Calculated properties

| Compound | Space group | System | Theory | Remark | Result |
|---|---|---|---|---|---|
| h-BN | P63/mmc | Be on B's site next to N on B's site, at the measured lattice, charge 0, spin 1/2, about Cs symmetry, nucleus: N with 1 N at 1.38 Å and 2 B at 1.46 to 1.48 Å, 1.38 Å from the atom with the most spin | PBEsol on HSE06 geometries | - | isotropic part of the nitrogen-14 hyperfine tensor -1.58 MHz; ¹⁴N anisotropic hyperfine constant b (A∥ = a + 2b) 4.25 MHz; quadrupolar coupling constant CQ for nitrogen-14 4.87 MHz; local spin population from Voronoi analysis 0.076 electrons |
| aqueous conversion of [Ge(H2PO4)(OH)(H2O)] (trigonal pyramidal, singlet, ligand bound by 1 phosphoryl O, protonated at phosphoryl O ×2) to [Ge(H2PO4)(OH)(H2O)2] (seesaw, singlet, ligand bound by 1 phosphoryl O, protonated at phosphoryl O ×2) | - | balanced by liquid water; ligand, in any protonation state: phosphate | ωB97M-V/SMD//B3LYP-D4 with no outer waters | not checked against measurements | standard Gibbs energy change (ΔG°, 25 °C) 15.7 kJ/mol |
| bixbyite In2O3 | Ia-3 | Re on In's site, on the In site with 6 O neighbours at a mean 2.18 Å, net spin 2 μB at charge +2 and 3 μB at charge +1, in a metastable form at charge +2 | DD-r²SCAN | such barriers missed their lab check, and real ones can be far lower | ΔEb for e⁻ capture (Marcus), initial charge state +2 0.05 eV |
| wurtzite GaN with Be on 12.5% of the cation sites and Hf on 12.5% of the cation sites | - | stress-free, one quasi-random Ga36Be6Hf6N48 cell | HSE06 on r²SCAN+rVV10 geometries | this method missed its lab check | calculated energy gap (counting any defect levels) 3.17 eV |
| additional Br atom in a-W2N | - | in one cell, at the most stable site, with nearby atoms W 2.47, W 2.57, W 2.72, N 2.81, W 3.11 Å away, without zero-point energy | RPBE on rescaled r²SCAN geometries | not checked against measurements; the glass itself settled at a site, which makes this unsure; a most stable site has a host atom moved to another place, and a lower one may have been missed; a learned potential made the glass | E_sol (most stable site, per atom, vs. Br2 gas) 1.19 eV |
| near-interface N_O in an a-Al2O3/a-In3GaZn2O8 stack | - | 6.9 Å into the amorphous In3GaZn2O8 from interface 1, at a site bonded to 1 Ga + 1 In + 2 Zn | HSE06 hybrid DFT | one site in one model | net spin polarization N↑ − N↓ in charge state -1 0.00 μ_B; shortest bond length of the N atom, to Zn, charge state -1 1.926 Å; net atomic charge on the N atom from IAO population analysis, charge state -1 -1.29 e |
| Si-Si scission by NH2O⁻(aq) (Si model cluster: SiH2F-SiH3) | - | 3 further explicit waters, etchant at 1 mol/L, associative path | PBE0-D3(BJ)/SMD//B3LYP-D4 | this method missed its lab check | relative Gibbs energy of TS4 (hydrogen transfer, 25 °C, separated reactants taken as zero) -5.6 kJ/mol; product-complex free energy at 25 °C, referenced to the free reactants -120.7 kJ/mol |
| (O2)_i in amorphous In–Ga–Zn–O (In:Ga:Zn = 1:3:2) | - | mean over sites beside voids | HSE06 hybrid DFT | a learned potential made the glass; not checked against measurements, and a related check on crystals missed | effective two-electron correlation energy (U_eff) 0.14 eV |
| unsupported (011) nanosheet comprising 8 cationic layers of orthorhombic Pca21-ZrO2 | - | polar axis c, with 3 HCl taken up on each face per 38 Å² cell | LDA on r²SCAN+rVV10 geometries | not checked against measurements; includes the effect of the field from its faces' net charge; it may have no barrier to the lower form; only metastable | surface excess energy per unit area relative to the parent crystal and gaseous HCl at 0 K, averaged over both sides -0.400 J m-2; energy measured from the monoclinic (P21/c) bulk and a reservoir of free HCl at 0 K -78.1 meV per cation |
| outward diffusion of F at the Si-terminated tetragonal MoSi2(112) surface | - | the most weakly bound atom of an adsorbed layer of 9.7 F atoms/nm² (8 per cell), with the others left on the surface, from its most stable site up to 2.15 Å deep to that on the surface | RPBE on rescaled rev-vdW-DF2 geometries | not checked against measurements; a whole plane shifted sideways, so it may depend on the slab's size; a lower route may have been missed | effective barrier for the overall process, ZPE not included 0.58 eV |
| one Sr atom on substrate-free monolayer 1H-TaS2 with one vacant Ta site | - | - | r²SCAN+rVV10 on rev-vdW-DF2 geometries | this method missed its lab check; noisy, as this method makes the sheet falsely magnetic | energy at the through-sheet saddle point with respect to an adatom on the defect-free sheet -0.01 eV |
| α-quartz SiO2 | P3_221, trigonal | zirconium-zirconium pair (ZrSi–ZrSi), net spin 0 μB at charge 0 and 1 μB at charge -1, in a metastable form at charge -1 | HSE06 hybrid DFT | the same atoms are lower as another defect; the pair isn't bound at some charges; from an extrapolated curve; such values missed their lab check | Franck–Condon energy EFC in final charge state -1, from the ground-state geometry of initial charge state 0 1.08 eV |
| rutile (TiO2) | - | cobalt replacing titanium (CoTi), net spin 3 μB at charge +2 and 2 μB at charge +1 | HSE06 + one-dimensional multiphonon theory | the same atoms are lower as another defect; one charge is never the lowest (negative U); the carrier changes its orbital on the way; depends on the cell's size; the host also self-traps holes; from an extrapolated curve; such values missed their lab check badly, and real capture can be far faster | hole trapping cross-section at 300 K, direct multiphonon mechanism, trap charge +1 before capture 1.7e-15 cm²; hole trapping cross-section at 150 K, direct multiphonon mechanism, trap charge +1 before capture 7.5e-16 cm²; hole trapping cross-section at 450 K, direct multiphonon mechanism, trap charge +1 before capture 2.4e-15 cm²; hole capture coefficient Cp at 300 K by direct multiphonon capture, initial charge state +1 1.2e-08 cm³/s; Ea(σp) near 300 K, q = +1 before capture 0.03 eV |
| amorphous Al2O3 on amorphous InGaZn4O7 | - | Zn atom (bonded to 3 O at 1.89 to 1.96 Å; 2.5 Å from the defect's centre; 3.1 Å into the amorphous InGaZn4O7 from the interface) at an O vacancy (charge +2; 2.2 Å into the amorphous InGaZn4O7 from the interface) in a stack | HSE06 ΔSCF | atoms' shifts narrowly missed their lab check; one small model of the interface | Zn 2p core-level shift relative to the same atom in the defect-free structure 1.48 eV |
| diamond-cubic Ge | Fd-3m, cubic | tin-sulfur pair (SnGe–SGe), in its lowest form at each charge | HSE06 hybrid DFT | - | E(+2/+1) - E_VBM 0.27 eV; pressure derivative of the (+2/+1) level position above the valence-band maximum 8 meV/GPa; ∂(E_CBM − ε(+2/+1))/∂P 43 meV/GPa |
| gaseous Co(NH2)(iPr-amd) | - | name: amido(N,N'-diisopropylacetamidinato)cobalt | binary-encounter-Bethe (BEB) theory on G0W0 levels//ωB97X-D3(BJ) | not checked against measurements | electron-impact total ionization cross section (TICS) at 50 eV 31.1 Å²; electron-impact total ionization cross section (TICS) at 70 eV 33.4 Å²; electron-impact total ionization cross section (TICS) at 100 eV 33.0 Å²; electron-impact total ionization cross section (TICS) at 200 eV 27.1 Å²; electron-impact total ionization cross section (TICS) at 500 eV 16.4 Å²; electron-impact total ionization cross section (TICS) at 1000 eV 10.1 Å² |
| In-Ga-Zn oxide (amorphous, 1:4:1 metal atomic ratio) | - | O atom (bonded to 1 In and 3 Ga at 1.93 to 2.19 Å), defect-free, quenched sample 5 | LAK on r²SCAN geometries | such values missed their lab check; a learned potential made the glass | electric quadrupole coupling constant C_Q of the O-17 nucleus 1.38 MHz |
| displacement of 3 H2O from [Hg(C3H4N2)(H2O)5]²⁺(aq) by C3H4N2(aq) to form [Hg(C3H4N2)2(H2O)2]²⁺(aq) | - | ligand, in any protonation state: imidazole | LC-ωPBE-D3(BJ)/SMD//B3LYP-D4 with no outer waters | the same calculation in ωB97M-V/SMD missed its lab check; the method's mean absolute error on like measurements is 10.4 log units | log stability constant (log₁₀ K) at 25 °C 14.4 |
| amorphous Ga-Zn oxide (Ga:Zn = 5:1) | - | O atom (bonded to 3 Ga; 4.00 Å from the defect) at interstitial H (charge -1; as a hydroxyl; nearest metals Zn at 2.3 Å, Ga at 2.3 Å, Ga at 2.4 Å, Ga at 2.7 Å and Ga at 3.0 Å) | r2SCAN meta-GGA | such values missed their lab check; a learned potential made the glass; metals trap two of the electrons; includes a lasting rearrangement of the glass | electric quadrupole coupling constant C_Q of the O-17 nucleus 5.62 MHz; EFG asymmetry parameter η 0.10 |
| amorphous InGaZnO4 with a low mass density of 5.24 g cm⁻³ | - | O atom (bonded to 1 In, 1 Ga and 1 Zn; 2.41 Å from the defect) at an O vacancy with one H 3.7 Å away (charge -1; as H on metal; the missing O was bonded to 1 In and 2 Zn; the metals nearest to the vacant site are In at 1.7 Å, Zn at 1.8 Å, Zn at 1.9 Å, Zn at 2.5 Å and Zn at 3.2 Å) | LAK on r²SCAN geometries | such values missed their lab check; a learned potential made the glass; metals trap two of the electrons, and in HSE06 such forms are almost never as stable as charge +1 | electric quadrupole coupling constant C_Q of the O-17 nucleus 4.66 MHz |
| C | Fd-3m | N on C's site next to S on C's site, in its lowest form at each charge | HSE06 hybrid DFT | - | ε(+2/+1) − E_VBM at ΔV/V = -1.5% (hydrostatic) 0.616 eV; ε(+2/+1) − E_VBM at ΔV/V = +1.5% (hydrostatic) 0.571 eV; defect level (+2/+1) above Ev with -2% biaxial strain in the (001) plane, in the energetically preferred orientation 0.489 eV; defect level (+2/+1) above Ev with +2% biaxial strain in the (001) plane, in the energetically preferred orientation 0.272 eV; CTL (+2/+1) from the valence band edge at -1% strain, [110] uniaxial loading, most favourable orientation 0.507 eV; CTL (+2/+1) from the valence band edge at +1% strain, [110] uniaxial loading, most favourable orientation 0.465 eV |
| TiSi | Pnma, orthorhombic | vacancy-assisted niobium migration, on Ti's site, paired with a vacancy of Ti, axes b < c < a | PBEsol on r²SCAN geometries | not checked against measurements | binding energy of the solute–vacancy pair (positive values mean binding) 0.11 eV |
| CrSi2 | P6_222, hexagonal | C40 structure, in tension along [10-10], other stresses relaxed | r2SCAN meta-GGA | - | elastic strain energy per atom under a tensile strain of 15% 197.1 meV/atom; elastic strain energy per atom under a tensile strain of 16.2% 220.1 meV/atom; elastic strain energy per atom under a tensile strain of 17.5% 242.5 meV/atom |
| a shorted capacitor of polar (Pca21) HfO2 (111) between Ru(0001) electrodes | - | 6 cation planes thick, hcp Ru strained to fit the film, abrupt single-domain model, polarization counted from cubic fluorite, with 1/2 N added for each outermost cation at its top interface, polarized toward the top interface, at the interface that the polarization points away from | r²SCAN+rVV10 | not checked against measurements | interfacial separation (outermost film cations to first electrode plane) 2.90 Å; Δz_buckling (first electrode layer) 0.14 Å; net charge of the nearer electrode half by Bader partitioning, normalised to interface area 1.36 e/nm²; average net Bader charge of the outermost O in the film -1.24 e; signed distance from the film's outermost cation plane to its outermost oxygen atom (outward positive) 0.99 Å |
| Li at the Σ9 symmetric tilt boundary with GB plane (114) and tilt axis [1-10] in bcc Mo | - | one solute atom per 0.84 nm² | GGA-PBEsol | only its sign in r2SCAN was checked against measurements | Rice-Wang embrittlement energy per solute atom, signed negative for embrittlers and positive for cohesion enhancers, solute not redistributed after cleavage -1.22 eV |
| Si(111)–CH3 at 100% coverage of the Si atop sites | - | band of the antisymmetric C-H stretch of CH3 bonded to Si (18 modes per cell), 1.2 nm² cell | GGA-PBEsol | not checked against measurements | per-cell infrared absorption intensity for light polarized normal to the surface 0.0 km/mol |
| α-Al2O3 | - | lanthanum-gallium pair (LaAl–GaAl), charge +1, spin 1/2, about C1 symmetry, nucleus: O with 2 Al at 1.89 to 1.94 Å, 1 Ga at 1.94 Å, 1 O at 2.13 Å and 1 La at 2.22 Å, 2.13 Å from the atom with the most spin | HSE06 hybrid DFT | - | isotropic ¹⁷O hyperfine constant A_iso -68.9 MHz; anisotropic ¹⁷O hyperfine coupling constant b (A∥ = a + 2b) -53.9 MHz; ¹⁷O quadrupolar coupling constant CQ -4.37 MHz; EFG asymmetry parameter η 0.45; local spin population from Voronoi analysis 0.312 electrons; s-orbital spin population in the atom's PAW sphere 0.010 electrons |
| hydrogenated amorphous SiC with 42 atomic percent hydrogen (simulated as Si40C44H60) | - | reaction Si-Si + HBr → Si-Br + H-Si of one molecule with one Si-Si bond, at one 2.31 Å bond picked as typical, with the attacked Si bonded to 1 H, 2 C and 1 Si, and the leaving Si to 2 C and 2 Si at angles of 103°, 113° and 114° to the bond, in the product | r²SCAN+rVV10 | the glass is a bond-switching model | q_Bader(attacked Si) 2.72 e; QTAIM charge of the leaving Si atom 2.24 e; Bader charge on the Br atom of the molecule -0.69 e; partial charge (Bader) on the transferred H -0.68 e |
| α-Ga2O3:Al (R-3c) with Al_Ga on 3.12% of Ga sites, 1.3×10²¹ cm⁻³ | - | periodic array of neutral dopants, at the undoped r2SCAN lattice, no spin-orbit coupling | TASK on r²SCAN geometries | not checked against measurements | cell volume times rms matrix element of the dopant potential between conduction states separated by 0.70 Å⁻¹ and lying 1.31 eV from the band edge 31 eV Å³ |
| N vacancy plus H close to the interface between Si3N4 and a polar face of Al0.25Ga0.75N | - | 1.4 Å into the Al0.25Ga0.75N from interface 1, the metal face, (0001), of Al0.25Ga0.75N against Si3N4 | TASK | one site in one model; the passivant doesn't stay bonded at the defect; its depth differs with its charge; the same calculation in HSE06 missed its lab check | trap energy ET − EV for the +2/+1 transition, with respect to the Al0.25Ga0.75N valence band 2.32 eV; trap energy ET − EV for the +1/0 transition, with respect to the Al0.25Ga0.75N valence band 2.16 eV |
| O vacancy with added 2 H near the interface of SiO2 on relaxed Si0.5Ge0.5(001) | - | 0.0 Å into the amorphous SiO2 from interface 1 | HSE06 hybrid DFT | one site in one model | net spin polarization N↑ − N↓ in charge state 0 0.00 μ_B |
| amorphous SnO2 | - | one Kr atom, at one cell's bottleneck, in a ring of 5 Sn and 5 O atoms, centred 1.56 Å from the nearest atom of the undisturbed glass, closest contact Kr to O 2.45 Å, at the transition state | r²SCAN+rVV10 | a learned potential made the glass; bonds of the glass change; a lower path may be missing | guest harm. vib. freq. (highest, glass fixed) 270 cm-1; ω_harm of the guest (2nd highest mode, fixed host) 180 cm-1 |